Computed values

crystal; symmetry; system; method; calculated smallest direct gap [eV]; energy relative to the unstrained cell [meV/atom]; mean in-plane stress, positive in tension [GPa]
Sc4C3; I-43d; +1% biaxial strain in the (001) plane; hybrid DFT (HSE06); 1.054; 1.935; 2.322